Computed values

At the transition-state theory on r2SCAN+rVV10 (no better than guessing on published processes) level, the initial uptake of HfCl4 after the inhibitor aniline (100 Pa; a full layer wherever it stays) on bare Pt(111) versus amorphous SiO2 with 4.1 OH per nm² (precursor at 10 Pa) (remark: this method missed its lab check on sticking probabilities; first steps on ideal surfaces, not a film's selectivity; one patch of a glass that a learned potential made; the slab has a lower form; this approach missed its lab check on selectivity) shows a log10 of the uptake rate on Pt(111) over that on SiO2 (150 °C) of 0.0.

According to scalar-relativistic r2SCAN, the Na + Ga system (two neutral atoms in free space) (state: lowest found, energy reference: free atoms) (remark: not checked against measurements) has an interaction energy (1.6 Å apart) of 5.443 eV, an interaction energy (1.8 Å apart) of 2.760 eV, an interaction energy (2 Å apart) of 1.265 eV, an interaction energy (2.2 Å apart) of 0.271 eV, an interaction energy (2.4 Å apart) of -0.273 eV and an interaction energy (2.6 Å apart) of -0.543 eV.

At the r2SCAN ΔSCF on r2SCAN+rVV10 geometries level, a surface Si atom (bonded to 3 Si, and to Si of the adsorbate; 0.4 Å below the adsorbate-free surface's top heavy atom) beside reacted SiH2I2 (split into H2ISi (on Si) and I (on Si)) on clean (100) surface of silicon with p(2×2) ordering of buckled dimers (at a coverage of 0.85/nm²) (remark: its lab check passed, but had no case like this; other products may be lower) shows a core-level Si 2p3/2 binding energy (from the vacuum level of the adsorbate-free surface, calibrated to one measured line) of 104.64 eV, a core-level Si 2p3/2 binding-energy shift (relative to the substrate's own line) of 0.39 eV, an initial-state part of the Si 2p3/2 shift (relative to the substrate's own line) of 0.31 eV and a final-state (screening) part of the Si 2p3/2 shift (relative to the substrate's own line) of 0.08 eV.

According to r2SCAN+rVV10, HNMe2 adsorbed on fluorinated bixbyite Y2O3(111), with 3.1 bridging F per nm² (adsorbed without dissociation, 0.52/nm²) has a deformation energy of the surface of 0.08 eV, a deformation energy of the adsorbate of 0.02 eV, an interaction energy of the deformed adsorbate and surface of -1.36 eV and a nonlocal dispersion term of the adsorption energy of -0.27 eV.

At the r2SCAN ΔSCF on r2SCAN+rVV10 geometries level, a surface Al atom (bonded to 6 Ni and 2 Al, and to N of the adsorbate; 0.3 Å above the adsorbate-free surface's top heavy atom) beside intact adsorbed NMe3 on clean NiAl(110) slab (at a coverage of 1.08/nm²) (remark: its lab check passed, but had no case like this) shows a core-level Al 2p3/2 binding-energy shift (relative to the substrate's own line) of 0.29 eV, an initial-state part of the Al 2p3/2 shift (relative to the substrate's own line) of 0.46 eV and a final-state (screening) part of the Al 2p3/2 shift (relative to the substrate's own line) of -0.17 eV.

At the r2SCAN level, La-doped, O-deficient tetragonal ZrO$_{2}$ (P42/nmc) with La on 6.25% of cation sites and compensating vacancies on 1.56% of O sites (coherent with the (001) plane of the polar phase at -3% biaxial strain, in its own most stable orientation, one SQS supercell (Zr$_{30}$La$_{2}$O$_{63}$)) (remark: not checked against measurements) shows a calculated band gap (counting any defect levels) of 4.52 eV.

At the ωB97X-D3(BJ) level, gaseous PtO2 (name: platinum dioxide) shows a zero-point energy of 0.129 eV.

At the harmonic transition-state theory on optB88-vdW//rev-vdW-DF2 level, dissociation of adsorbed SiHCl into SiCl* and H* on Si-terminated t-WSi$_{2}$(112) (tetragonal) (remark: the same calculation in rev-vdW-DF2 missed its lab check on barriers; the barrier may be too low, as DFT didn't follow the whole path) shows a log10 of the forward rate constant in s⁻¹ (200 °C) of 6.4, a log10 of the forward rate constant in s⁻¹ (300 °C) of 7.5, a log10 of the forward rate constant in s⁻¹ (400 °C) of 8.3 and a log10 of the backward rate constant in s⁻¹ (300 °C, per site at unit coverages) of 6.3.

At the PBEsol ΔSCF on r2SCAN geometries level, the F$_{\mathrm{O}}$–F$_{\mathrm{i}}$ complex in quartz (SiO$_{2}$) [#154] (charge 0, atom: Si with 1 F at 1.59 Å and 3 O at 1.60 Å, 1.6 Å from the defect) (remark: such values missed their lab check; the frozen core may make Si's shifts 10 to 20% too large) shows a core-level Si 2p binding-energy shift (relative to the perfect crystal) of 0.36 eV.

At the DD-PBE0 level, amorphous indium gallium zinc oxide (In:Ga:Zn = 1:3:2 in atomic ratio) with interstitial oxygen (Fermi energy at E$_{C}$, chemical potential set by ½O$_{2}$) (remark: a learned potential made the glass; not checked against measurements, and a related check on crystals missed) shows a standard deviation over sites of the formation energy (charge 0) of 0.20 eV and a standard deviation over sites of the formation energy (charge -2) of 0.34 eV.

At the transition-state theory on RPBE-D3(0) on r2SCAN+rVV10 geometries level, a single He atom on freestanding graphene with a pore formed by removing one C₆ ring and replacing the 6 edge atoms with O (remark: not checked against measurements; rough, by a factor of ten or more; no tunnelling) shows a log10 of the rate of crossing the barrier through the sheet in s⁻¹ (per opening, from the gas at 1 bar, 25 °C) of 7.6 and a log10 of the rate of crossing the barrier through the sheet in s⁻¹ (per opening, from the gas at 1 bar, 400 °C) of 7.8.

At the transition-state theory on optB88-vdW//r2SCAN+rVV10 level, the reaction RuO4 → RuO3* + O* at a full inhibitor layer of 3-hexyne (bound by hexyne → C6H9* + ½ H2; 3.2 per nm²) on clean Ru(0001) (1.57 nm² surface unit cell, gas-phase pressure of 10 Pa) (remark: not checked against measurements; from a constrained structure, not a true saddle; its electronic state is in doubt; the adsorbed precursor is ionized, so this holds only at about one per cell; the top may be a constrained point on the way into the layer; with estimated vibrations) shows a log10 of the net rate per site in s⁻¹, ignoring competing reactions (150 °C) of 4.3, a log10 of the net rate per site in s⁻¹, ignoring competing reactions (250 °C) of 4.3 and a log10 of the net rate per site in s⁻¹, ignoring competing reactions (350 °C) of 4.2.

At the scalar-relativistic PBE0 level, an isolated pair of neutral Pd and Cd atoms (lowest electronic state found, relative to the separate atoms) (remark: not checked against measurements) shows an interaction energy (1.4 Å apart) of 44.29 eV, an interaction energy (1.5 Å apart) of 28.40 eV, an interaction energy (1.6 Å apart) of 17.85 eV, an interaction energy (1.8 Å apart) of 6.393 eV, an interaction energy (2 Å apart) of 1.609 eV and an interaction energy (2.2 Å apart) of -0.251 eV.

At the r2SCAN+rVV10 level, one N2 molecule in amorphous phase of Si$_{2}$N$_{2}$O (limiting constriction of one cell, 5 Si/4 N/1 O ring, centered 1.04 Å from the closest atom of the pristine network, guest–host d$_{min}$ = 2.19 Å for N···O) (remark: a learned potential made the glass; for the intact gas, which may also react with the glass) shows a length of the hop over the barrier of 6.2 Å, a largest net move of an atom of the glass in the hop over the barrier of 0.5 Å, a barrier of that single hop from its shallower side (at coarser settings) of 4.10 eV and a barrier of that single hop from its deeper side (at coarser settings) of 4.75 eV.

According to DD-RSH-CAM, F$_{\mathrm{i}}$ in InAs (remark: a lower state may be missing; spin-orbit coupling matters here, and is left out; a charge may not be stable; this method missed its lab check) has a transition level above valence band (+1/-1) of 0.05 eV and a transition level below conduction band (+1/-1) of 0.49 eV.

According to harmonic transition-state theory on r2SCAN+rVV10//rev-vdW-DF2, the decomposition of surface-bound CHCHCHCHCCHO to surface-bound CCHCHCHCCHO and hydrogen adatom on Ir(211) (remark: the same calculation in rev-vdW-DF2 missed its lab check on barriers) has a log10 of the forward rate constant in s⁻¹ (200 °C) of 3.7, a log10 of the forward rate constant in s⁻¹ (300 °C) of 5.4, a log10 of the forward rate constant in s⁻¹ (400 °C) of 6.7 and a log10 of the backward rate constant in s⁻¹ (300 °C, per site at unit coverages) of 4.1.

At the rev-vdW-DF2//r2SCAN+rVV10 level, the reaction SiMe3(NMe2) → SiMe3* + NMe2* (dissociative adsorption) on adsorbate-free (10-10) surface of wurtzite-type ZnO (A = 1.34 nm² per surface cell) (remark: not checked against measurements) shows an adsorption energy before reaction (negative if bound) of -1.44 eV and a reaction energy (from the separated reactants to the product, at the best site found) of -1.41 eV.

At the DD-r2SCAN level, W$_{\mathrm{i}}$ in 4H-SiC (energetically preferred configuration in each charge state) (remark: not checked against measurements) shows a transition level above valence band (+2/+1) of 1.25 eV, a pressure coefficient of the transition level's height above the valence band (+2/+1) of -2 meV/GPa and a pressure coefficient of the transition level's depth below the conduction band (+2/+1) of 5 meV/GPa.

According to rev-vdW-DF2, opening of the adsorbed cyclo[CCCCHCH] ring into CCHCHCC* on Al-terminated RuAl(100) (remark: this method missed its lab check) has an activation barrier from the adsorbed reactant of 1.53 eV.

At the LAK on r2SCAN geometries level, a Zn atom (bonded to 4 O; 3.74 Å from the defect) at an O vacancy holding one H (charge -1; as H on metal; the missing O was bonded to 3 In and 1 Ga; nearest metals Ga at 1.7 Å, In at 2.4 Å, In at 2.6 Å, In at 2.9 Å and In at 3.4 Å) in a-InGaZnO (In:Ga:Zn = 3:1:1) (remark: such values missed their lab check; a learned potential made the glass; it may ionize in a larger cell; metals trap two of the electrons, and in HSE06 such forms are almost never as stable as charge +1; includes a lasting rearrangement of the glass) shows a quadrupole coupling C_Q of ⁶⁷Zn of 40.6 MHz.

According to RPBE on r2SCAN+rVV10 geometries, an MFM capacitor at V = 0 (film: Pca21 Hf$_{0.5}$Zr$_{0.5}$O$_{2}$ (001), both electrodes: W (110)) (8 cation layers, chemically ordered alloy, body-centered cubic W strained into lattice match with the film, sharp-interface monodomain model, P relative to Fm-3m fluorite, top-interface O excess of 1/2 per terminating cation, polarized from bottom to top) (remark: not checked against measurements) has an out-of-plane electric field in the film (negative if it opposes the polarization) of -0.7 MV/cm.

At the ωB97M-V//r2SCAN+rVV10 level, the reaction Mg* + 2 H(Me2amd)(g) → Mg vacancy holding 2 H + Mg(Me2amd)2(g) (Me2amd = N,N'-dimethylacetamidinate) at a top Mg atom (originally bonded to 5 O) on bare (100) facet of MgO (surface area of 1.41 nm² per cell) (remark: r2SCAN+rVV10 missed its lab check on which materials etch) shows an overall reaction energy per atom removed of 1.73 eV.

According to LAK with a full core hole on r2SCAN geometries, an O atom (neighbours In at 2.07 Å (which has 5 O), In at 2.07 Å (6 O), In at 2.08 Å (6 O)) in amorphous InGaO_x (In/Ga = 1/1) (defect-free, melt-quenched sample 2, broadened by 1 eV, energy scale aligned to the experimental peak of ZnO) (remark: not checked against measurements; a learned potential made the glass) has a peak cross-section of the O K-edge absorption (1st of 3 peaks) of 1.03 Mb, a peak cross-section of the O K-edge absorption (2nd of 3 peaks) of 0.92 Mb and a peak cross-section of the O K-edge absorption (3rd of 3 peaks) of 0.31 Mb.

According to r2SCAN+rVV10 on r2SCAN geometries, cleavage fracture on a (111) plane decorated with W_Cu substitutional defects in cubic Cu [#225] (tungsten sheet concentration 4.52/nm², equivalent to 1 in every 4 primitive planar cells, neutral supercell, split at an interlayer distance of 2.06 Å) (remark: not checked against measurements) has a change in the rigid work of separation per W atom (from the pure crystal's) of 0.38 eV, a peak traction (in rigid separation, estimated at r2SCAN's peak opening) of 26.4 GPa and a relative change in the peak traction (from the pure crystal's, estimated at r2SCAN's peak opening) of 9.7 %.

According to LDA on r2SCAN+rVV10 geometries, an isolated slab with 8 metal-atom layers built from bulk ferroelectric Pca21 Hf$_{0.5}$Zr$_{0.5}$O$_{2}$ in the (110) orientation (polar axis: c, cation order: alternating Hf/Zr planes, biaxial strain: +3%, adsorbates: none) (remark: not checked against measurements) has a surface energy (mean of both faces, relative to the equally strained crystal) of 1.63 J/m², an energy relative to the bulk monoclinic (P21/c) phase without strain of 663.5 meV per cation, an energy of the equally strained crystal that it was cut from relative to the bulk monoclinic (P21/c) phase without strain of 165.7 meV per cation and a magnitude of the difference between its faces' vacuum levels of 0.00 eV.

According to LAK on r2SCAN geometries, an O atom (bonded to 1 In and 2 Ga; 2.69 Å from the defect) at an O vacancy holding one H (charge +1; as H on metal; the missing O was bonded to 2 In and 1 Zn; nearest metals Zn at 2.1 Å, In at 2.1 Å, In at 2.1 Å, Ga at 3.0 Å and Zn at 3.5 Å) in amorphous InGaZnO$_{4}$ generated with a cooling rate of 3 K/ps (remark: such values missed their lab check; a learned potential made the glass) has a quadrupole coupling C_Q of ¹⁷O of 4.27 MHz.

According to B2GP-PLYP-D3(BJ)//ωB97X-D3(BJ), the gas-phase dissociative ionization e⁻ + InCl2(OSiMe3) → InCl(OSiMe3)⁺ + Cl + 2 e⁻ (remark: not checked against measurements) has a thermochemical threshold energy at 0 K of 11.18 eV.

At the RPBE + transition-state theory with r2SCAN vibrations level, monoclinic AlCu [#12] (Al-rich by 0.2 at.%, β = 125°) (remark: the same calculation in r2SCAN missed its lab check on diffusion in compounds; leaves out a mechanism that could be faster; a lower path may exist) shows a Arrhenius activation energy at 300 °C of the net-transport (not tracer) diffusivity of Cu (along c) of 1.21 eV, a log10 of the net-transport (not tracer) diffusivity of Cu in cm²/s at 100 °C (along c) of -19.4, a log10 of the net-transport (not tracer) diffusivity of Cu in cm²/s at 300 °C (along c) of -13.6 and a log10 of the net-transport (not tracer) diffusivity of Cu in cm²/s at 400 °C (along c) of -12.0.

At the HSE06 ΔSCF on r2SCAN+rVV10 geometries level, an N atom (bonded to H and 2 C, and to Al of the surface) of intact adsorbed HNMe2 on amorphous Al$_{2}$O$_{3}$ bearing 7.2 OH groups per square nanometer (at a coverage of 0.90/nm²) (remark: not checked against measurements; one small patch, and a learned potential made the glass; the surface is metastable, as it has a lower form) shows a core-level N 1s binding-energy shift (relative to N bonded to H and 2 C in gaseous HNMe2) of 1.09 eV.

At the ωB97M-V/SMD//B3LYP-D4 with no outer waters level, the aqueous equilibrium [MoO3(OH)]⁻ + C3H4O4 ⇌ [MoO2(C3H2O4)(OH)(H2O)]⁻ (ligand, in any protonation state: malonate) (remark: not checked against measurements, and ωB97M-V/SMD's mean absolute error on binding constants is 8.1 log units) shows a log10 of the equilibrium constant at 25 °C of 1.0 and a standard Gibbs energy of reaction at 25 °C of -5.6 kJ/mol.

At the transition-state theory with Eckart tunneling on r2SCAN-D4//ωB97X-D3(BJ) level, the gas-phase abstraction Nb((CH3)3CN)(N(CH3)2)3 + H → Nb((CH3)3CN)(CH3NCH2)(N(CH3)2)2 + H2 (remark: not checked against measurements) shows a log10 of the rate constant in cm³ molecule⁻¹ s⁻¹ (100 °C, high-pressure limit) of -8.8, a log10 of the rate constant in cm³ molecule⁻¹ s⁻¹ (200 °C, high-pressure limit) of -8.8, a log10 of the rate constant in cm³ molecule⁻¹ s⁻¹ (300 °C, high-pressure limit) of -9.0 and a log10 of the rate constant in cm³ molecule⁻¹ s⁻¹ (400 °C, high-pressure limit) of -9.1.

At the PBEsol (partly with r2SCAN force constants) + T-matrix and Boltzmann transport level, B$_{\mathrm{C}}$ in diamond (C) (q = -1, no scattering by free electrons or holes) (remark: the same calculation in r2SCAN missed its lab check on dopants that give free carriers) shows a lattice thermal conductivity at 300 K (1e17 defects/cm³) of 2310 W/(m K), a lattice thermal conductivity at 300 K (1e18 defects/cm³) of 2310 W/(m K), a lattice thermal conductivity at 300 K (1e19 defects/cm³) of 2280 W/(m K), a lattice thermal conductivity at 300 K (1e20 defects/cm³) of 2030 W/(m K) and a lattice thermal conductivity at 300 K (1e21 defects/cm³) of 1280 W/(m K).